compound	space group	system	theory	result
Na2TaNbO6	P4/mmm	-	PBE	D_calc 5.488 g/cm³; average distance from each atom to its closest neighbor 2.152 angstrom; lattice parameter along the a axis 5.625 angstrom; c 3.977 angstrom; average nearest-neighbor distance at the 12-coordinate Na site 2.812 angstrom
NaSr2SiI	P4mm	+6.75% shear strain between [100] and [001]	PBEsol	calculated energy band gap 0.00 eV
CuPt-ordered GaAlAs2	-	-	GFN1-xTB (tight binding)	minimum optical phonon frequency ω_min at the Γ point (imaginary modes negative) 43.97 cm⁻¹
rubidium platinum germanide (Rb2PtGe2)	P-3m1, #164	-	PBE	E_form -0.09 eV atom⁻¹